First-principles data

formula & method & log10 k$_{f}$(200 °C) in s⁻¹ & log10 k$_{f}$(300 °C) in s⁻¹ & log10 k$_{f}$(400 °C) in s⁻¹ & log10 of the backward rate constant in site⁻¹ s⁻¹ at 300 °C and unit coverages \\
\hline
cyclo[C(CHCH)CHCHCHCHCH]* → cyclo[C(CHC)CHCHCHCHCH]* + H* on Ru(10$\bar{1}$5) & harmonic transition-state theory on RPBE//rev-vdW-DF2 & 9.2 & 10.0 & 10.6 & 5.4 \\